DFT results

the reaction cyclo[C(CH(CH3)2)CHCC(CH3)(O)CHCH]* → cyclo[C(CH(CH2)(CH3))CHCC(CH3)(O)CHCH]* + H* on Ru(10-15) by harmonic transition-state theory on rev-vdW-DF2 (remark: this method missed its lab check on barriers) => log10 of the forward rate constant in s⁻¹ (200 °C) 10.5, log10 of the forward rate constant in s⁻¹ (300 °C) 10.9, log10 of the forward rate constant in s⁻¹ (400 °C) 11.2, log10 of the backward rate constant in s⁻¹ (300 °C, per site at unit coverages) 6.5
the reaction Al(CH3)I2* → AlI2* + CH3* on Cu(111) by harmonic transition-state theory on optB88-vdW//rev-vdW-DF2 (remark: the same calculation in rev-vdW-DF2 missed its lab check on barriers) => log10 of the forward rate constant in s⁻¹ (200 °C) -1.1, log10 of the forward rate constant in s⁻¹ (300 °C) 1.2, log10 of the forward rate constant in s⁻¹ (400 °C) 2.8, log10 of the backward rate constant in s⁻¹ (300 °C, per site at unit coverages) 10.8, log10 of the reaction probability per collision from the gas (300 °C) 0.0
the reaction MoOF4* + B* → MoOF3* + BF* on Mo(110) by harmonic transition-state theory on r²SCAN+rVV10//rev-vdW-DF2 (remark: the same calculation in rev-vdW-DF2 missed its lab check on barriers) => log10 of the forward rate constant in s⁻¹ (200 °C, per site at unit coverages) 5.3, log10 of the forward rate constant in s⁻¹ (300 °C, per site at unit coverages) 6.6, log10 of the forward rate constant in s⁻¹ (400 °C, per site at unit coverages) 7.6, log10 of the backward rate constant in s⁻¹ (300 °C, per site at unit coverages) -1.0
cleavage of Al(C<sub>2</sub>H<sub>5</sub>)<sub>2</sub>F* into Al(C<sub>2</sub>H<sub>5</sub>)F* and C<sub>2</sub>H<sub>5</sub>* on γ-TiAl(110) terminated by Al by harmonic transition-state theory on r²SCAN+rVV10//rev-vdW-DF2 (remark: the same calculation in rev-vdW-DF2 missed its lab check on barriers; the slab's lower magnetic state isn't used) => log10 of the forward rate constant in s⁻¹ (200 °C) 11.8, log10 of the forward rate constant in s⁻¹ (300 °C) 12.0, log10 of the forward rate constant in s⁻¹ (400 °C) 12.1, log10 of the backward rate constant in s⁻¹ (300 °C, per site at unit coverages) 11.8, log10 of the reaction probability per collision from the gas (300 °C) 0.0
cyclo[C(CH<sub>3</sub>)CH<sub>2</sub>CH<sub>2</sub>CH<sub>2</sub>CH<sub>2</sub>]* → cyclo[C(CH<sub>3</sub>)CH<sub>2</sub>CH<sub>2</sub>CH<sub>2</sub>CH]* + H* on Ir(211) by harmonic transition-state theory on RPBE//rev-vdW-DF2 => log10 of the forward rate constant in s⁻¹ (200 °C) 12.9, log10 of the forward rate constant in s⁻¹ (300 °C) 12.9, log10 of the forward rate constant in s⁻¹ (400 °C) 12.9, log10 of the backward rate constant in s⁻¹ (300 °C, per site at unit coverages) 3.9
reaction Hf(N(CH3)2)2(NH2)* + H* → Hf(N(CH3)2)(NH2)* + HN(CH3)2* on Hf/N-terminated HfN(100) by harmonic transition-state theory on r²SCAN+rVV10//rev-vdW-DF2 (remark: the same calculation in rev-vdW-DF2 missed its lab check on barriers; the program warned about an electronic state; a lower minimum lies just before the saddle; only an estimate, as no saddle converged) => log10 of the forward rate constant in s⁻¹ (200 °C, per site at unit coverages) -7.2, log10 of the forward rate constant in s⁻¹ (300 °C, per site at unit coverages) -3.4, log10 of the forward rate constant in s⁻¹ (400 °C, per site at unit coverages) -0.7
SiCl<sub>3</sub>OC(CH<sub>3</sub>)(CHC(CH<sub>3</sub>)(O))* → acac* + SiCl<sub>3</sub>* on the Si-terminated CoSi<sub>2</sub>(111) surface, acac: acetylacetonate by harmonic transition-state theory on RPBE//rev-vdW-DF2 (remark: a lower, chelated state may have been missed; DFT didn't follow the whole path; the reactant is unbound in this method, so this means little) => log10 of the forward rate constant in s⁻¹ (200 °C) -4.3, log10 of the forward rate constant in s⁻¹ (300 °C) -1.3, log10 of the forward rate constant in s⁻¹ (400 °C) 0.8
*CO<sub>2</sub> → *CO + *O over Rh(211) by harmonic transition-state theory on r²SCAN+rVV10//rev-vdW-DF2 (remark: the same calculation in rev-vdW-DF2 missed its lab check on barriers; the slab's lower magnetic state isn't used) => log10 of the forward rate constant in s⁻¹ (200 °C) 6.2, log10 of the forward rate constant in s⁻¹ (300 °C) 7.4, log10 of the forward rate constant in s⁻¹ (400 °C) 8.3, log10 of the backward rate constant in s⁻¹ (300 °C, per site at unit coverages) 2.0, log10 of the reaction probability per collision from the gas (300 °C) -0.3
CH<sub>2</sub>CHCHC* → CHCHCHC* + H* on the Si-terminated Mo<sub>3</sub>Si(110) surface by harmonic transition-state theory on optB88-vdW//rev-vdW-DF2 (remark: the same calculation in rev-vdW-DF2 missed its lab check on barriers) => log10 of the forward rate constant in s⁻¹ (200 °C) 5.2, log10 of the forward rate constant in s⁻¹ (300 °C) 6.5, log10 of the forward rate constant in s⁻¹ (400 °C) 7.4, log10 of the backward rate constant in s⁻¹ (300 °C, per site at unit coverages) 8.3
the reaction SiC* → C* + Si* on Al/Co-terminated CoAl(110) by harmonic transition-state theory on r²SCAN+rVV10//rev-vdW-DF2 (remark: the same calculation in rev-vdW-DF2 missed its lab check on barriers; the slab's lower magnetic state isn't used) => log10 of the forward rate constant in s⁻¹ (200 °C) 8.8, log10 of the forward rate constant in s⁻¹ (300 °C) 9.5, log10 of the forward rate constant in s⁻¹ (400 °C) 10.0, log10 of the backward rate constant in s⁻¹ (300 °C, per site at unit coverages) 3.7
reaction N(CH3)2* + NH3* → HN(CH3)2* + NH2* on Mo/N-terminated β-Mo2N(001) by harmonic transition-state theory on r²SCAN+rVV10//rev-vdW-DF2 (remark: the same calculation in rev-vdW-DF2 missed its lab check on barriers; the program warned about an electronic state) => log10 of the forward rate constant in s⁻¹ (200 °C, per site at unit coverages) 12.0, log10 of the forward rate constant in s⁻¹ (300 °C, per site at unit coverages) 12.0, log10 of the forward rate constant in s⁻¹ (400 °C, per site at unit coverages) 12.0
reaction Ti(CH3C(CH2)CH3)CpCl2* → TiCpCl2* + CH3C(CH2)CH3* on Al-terminated Al3Ti(110) by harmonic transition-state theory on optB88-vdW//rev-vdW-DF2 (remark: the same calculation in rev-vdW-DF2 missed its lab check on barriers; the barrier may be far too high, as the path may not begin at the reactant's lowest pose) => log10 of the forward rate constant in s⁻¹ (200 °C) 9.8, log10 of the forward rate constant in s⁻¹ (300 °C) 10.6, log10 of the forward rate constant in s⁻¹ (400 °C) 11.2, log10 of the backward rate constant in s⁻¹ (300 °C, per site at unit coverages) 1.4